First-principles data

Q: What does HSE12 give for Ge$_{2}$SrTe$_{3}$ (space group P$\bar{3}$m1, no. 164)?
A: The theoretical band gap is 1.75 eV.